Computed values

r2SCAN, without spin-orbit coupling, at 300 K gives ScAlCO in P6<sub>3</sub>mc an electron DOS mass of 1.98 m₀ and a hole density-of-states effective mass of 1.85 m₀.